DFT results

According to r2SCAN, ordered Ti4Mo0.5W0.5Rh3 (I4/mmm) has a cell volume per atom of 15.0 Å³/atom.